Calculated properties

amorphous SiO₂ surface with 4.1 OH nm⁻², etch step (*O)3Si(OH) + HF(g) + MeOH(g) → (*O)3SiF + CH3OH(g) + H2O(g) (HF replacing OH, with MeOH as the proton's relay), at a site where one Si atom starts bonded to O at 1.59, O at 1.61, O at 1.64, O at 1.65 Å, 1.45 nm² cell by RPBE//r2SCAN+rVV10 (remark: not checked against measurements; a better way to the gas may need less; one patch of a glass that a learned potential made; one site of one small amorphous model; the surface is metastable, as it has a lower form) -> total desorption energy of both gaseous products 0.07 eV
aminated monoclinic HfO₂(001) with bridging NH₂ and OH densities of 3.8 and 3.8 nm⁻², etch step *Hf + *NH2 + HCl(g) + H2O(g) → *Hf-Cl + H2O(g) + NH3(g) (HCl turning NH2 into NH3, with H2O as the proton's relay), 1.06 nm² cell by r2SCAN+rVV10 (remark: not checked against measurements; a better way to the gas may need less; the surface is metastable, as it has a lower form) -> total desorption energy of both gaseous products 1.65 eV